Calculated properties

transition-state theory on HSE06-D3(BJ)//r²SCAN+rVV10 run on H-covered Si(001)-2×1, with its top two layers of Ge, reaction H* + H* → H2(g) (recombinative desorption) with one atom from each of two neighbouring top atoms that aren't dimerised (GeH-H and GeH-H), periodic surface cell, 2.36 nm² (remark: r2SCAN+rVV10 missed its lab check on barriers; a lower path may exist) finished: log10 of the rate constant of crossing the barrier in s⁻¹ (400 °C) = -1.5, log10 of the rate constant of crossing the barrier in s⁻¹ (600 °C) = 2.2, log10 of the rate constant of crossing the barrier in s⁻¹ (800 °C) = 4.5, log10 of the rate constant of crossing the barrier in s⁻¹ (1000 °C) = 6.1
transition-state theory on HSE06-D3(BJ)//r²SCAN+rVV10 with a CCSD(T) cluster correction run on otherwise H-covered Si(001)-2×1 with unrebonded SB steps, reaction CH3* + H* → CH4(g) (recombinative desorption) at two neighbouring atoms of a step's edge (Si-CH3 and Si-H), 4.73 nm² cell (remark: r2SCAN+rVV10 missed its lab check on barriers; a spin crossing wasn't calculated; a state with two lone dangling bonds may have a lower, spin-polarized form) finished: log10 of the rate constant of crossing the barrier in s⁻¹ (400 °C) = -10.9, log10 of the rate constant of crossing the barrier in s⁻¹ (600 °C) = -5.4, log10 of the rate constant of crossing the barrier in s⁻¹ (800 °C) = -2.0, log10 of the rate constant of crossing the barrier in s⁻¹ (1000 °C) = 0.4